Calculated properties

When the surface step MoF<sub>5</sub>* + Si* ⟶ MoF<sub>4</sub>* + SiF* on Mo<sub>5</sub>Si<sub>3</sub>(110) terminated by Si is calculated with rev-vdW-DF2 (remark: a much lower path may exist), the Mo-F separation at the saddle point for the dissociating bond is 2.08 Å, the TS F···Si distance (bond formation) is 2.16 Å, the abs(ν<sub>imag</sub>) at the TS, rigid slab is 210 cm^-1, the net Bader charge of the adsorbate at the transition state is -0.75 e and the zero-point energy correction to the forward activation energy is -0.04 eV. When an ordered monolayer of the sulfonic acid C4H10O3S (R-SO3H → RSO3* + H*, R = butyl, H* on a surface anion) on α-Al<sub>2</sub>O<sub>3</sub> (surface orientation (1-102), no adsorbates) is calculated with rev-vdW-DF2 (remark: this kind of calculation missed its lab check), the packing density with the lower energy per molecule (2.74 vs. 4.11) is 4.11 molecules/nm². We ran transition-state theory on PBEsol with r²SCAN+rVV10's prefactor on a single Co adatom on the uncovered wurtzite ZnO(10-10) surface (remark: the same calculation in r2SCAN+rVV10 missed its lab check on barriers; functionals disagree on its spin) and found that its per-path rate constant for hopping in the lowest-barrier direction at 25 °C is 0.39 s⁻¹, its per-path rate constant for hopping in the lowest-barrier direction at 100 °C is 150 s⁻¹, its per-path rate constant for hopping in the lowest-barrier direction at 250 °C is 140000 s⁻¹ and its per-path rate constant for hopping in the lowest-barrier direction at 400 °C is 6.2e+06 s⁻¹. We ran PBEsol on HSE06 geometries on aluminum at the hafnium position complexed with interstitial copper (Al<sub>Hf</sub>–Cu<sub>i</sub>) in monoclinic HfO<sub>2</sub> (space group No. 14) (spin-1/2 center with charge +1 and roughly C1 symmetry) and found that its integrated spin density summed over all Al sites is 0.00 electrons, its integrated spin density summed over all Cu sites is 0.53 electrons, its integrated spin density summed over all Hf sites is 0.00 electrons and its integrated spin density summed over all O sites is 0.47 electrons. When manganese at the gallium position complexed with sulfur at the nitrogen position (Mn<sub>Ga</sub>–S<sub>N</sub>) in GaN (charge +1, spin 2, about Cs symmetry, nucleus: Ga with 4 N at 1.93 to 1.96 Å, 2.95 Å from the atom with the most spin) is calculated with PBEsol on HSE06 geometries, the ⁶⁹Ga nuclear quadrupole coupling eQV_zz/h is -7.00 MHz and the net unpaired spin inside the atomic Voronoi polyhedron is 0.011 electrons. When Pt on N's site in Ti2AlN (space group P63/mmc) is calculated with DFT-r2SCAN (remark: not checked against measurements), the Pt impurity formation energy, referenced to bulk Pt and N<sub>2</sub> is 7.64 eV. We ran DFT-HSE06 on nitrogen interstitial near the heterointerface of an amorphous Al<sub>2</sub>O<sub>3</sub> film on amorphous InGaZnO<sub>4</sub> (1.1 Å into the amorphous InGaZnO4 from interface 1, bonded to 1 Ga + 2 O at charge +3, bonded to 1 Al + 1 Ga + 1 O + 1 Zn at charge -1, Fermi level at the VBM of amorphous InGaZnO4, against N2 molecules) (remark: one site in one model; not checked against measurements) and found that its formation energy (q = +2) is -1.17 eV, its formation energy (q = 0) is 2.97 eV and its formation energy (q = -1) is 5.59 eV. We ran PBEsol + non-self-consistent spin-orbit coupling on rescaled r²SCAN geometries on a free-standing 0.89 nm thick (0001) film of Re (space group P63/mmc) (4 atomic layers, 300 K, current along [11-20]) (remark: not checked against measurements) and found that its width-normalized ballistic conductance is 12.4 G₀/nm, its area-normalized ballistic conductance is 1.08 ×10¹⁵ S/m², its ballistic conductance per unit area relative to bulk is 1.11 and its electrical conductivity normalized to the bulk value for the same constant relaxation time is 1.31. We ran optB86b-vdW on r²SCAN geometries on Mn on V's site in VN (space group P-6m2) (rich limits set by the pure elements or spontaneous vacancies, ignoring other compounds) (remark: not checked against measurements) and found that its Mn impurity formation energy in the V-rich limit, referenced to bulk Mn is 1.96 eV and its Mn impurity formation energy in the N-rich limit, referenced to bulk Mn is -0.78 eV. When the aqueous cleavage of the Zn-O bond of Zn(OH)(H2O)2-OGa(OH)2(H2O) (a cluster model of an oxide of In, Ga, Zn or Sn, such as IGZO or ITO) by HF (3 further explicit waters, etchant at 1 mol/L, a path on which the metal first binds the new group) is calculated with ωB97M-V/SMD//B3LYP-D4 (remark: this method missed its lab check; the metal has fewer neighbors than in many solids, so may react far more easily than its film; the metal may hold too few waters; ωB97M-V's barriers on metals are below measured ones; forms with a further bridge, which can be much lower, were left out), the contribution of the gas-phase electronic energy to Δ‡G at T = 25 °C is 44.0 kJ mol⁻¹, the continuum solvation contribution to the Gibbs energy of activation at 25 °C is -20.7 kJ mol⁻¹, the zero-point component ΔE<sub>ZPE</sub> of the Gibbs activation energy at 25 °C is 4.0 kJ mol⁻¹, the ΔH‡_thermal (25 °C, excl. ZPE) is -2.7 kJ mol⁻¹ and the entropic barrier −TΔS‡ at 25 °C is 6.0 kJ mol⁻¹. When Ir(CH<sub>2</sub>CHCH<sub>2</sub>)(CO)<sub>3</sub>* + O* → Ir(CO)<sub>3</sub>* + CH<sub>2</sub>CH(CH<sub>2</sub>)O* on Ir(111) (7.4 O/nm² precoverage) (slab cell with a surface area of 1.61 nm²) is calculated with rev-vdW-DF2 (remark: this method missed its lab check on clean surfaces' barriers; a ligand is bound by another atom than usual; an adsorbed state may be short-lived; the barrier may be far too high, as the path may not begin at the reactant's lowest pose; a lower path, on which other bonds change too, may exist; the barrier may be too low, as DFT didn't follow the whole path; a lower path may have been missed), the activation barrier with respect to the separately adsorbed reactants is 2.93 eV. We ran LAK on r²SCAN geometries on an O atom (bonded to 2 Ga and 1 Zn; to 2 Ga and 2 Zn without the defect; 3.10 Å from the defect) at interstitial H (charge -1; as H on metal; nearest metals In at 1.8 Å, Ga at 1.9 Å, Ga at 2.7 Å, Ga at 3.2 Å and In at 3.2 Å) in amorphous mixed oxide of indium, gallium and zinc in the atomic proportions 2:1:1 (remark: such values missed their lab check; a learned potential made the glass; the structure isn't a minimum in HSE06; usually not the lowest form at this charge; includes a lasting rearrangement of the glass) and found that its electric quadrupole coupling constant C_Q of the O-17 nucleus is 4.72 MHz.